Q: What does r²SCAN give for GeZrO4 (P-4m2)?
A: The electron effective mass is 0.29 m0.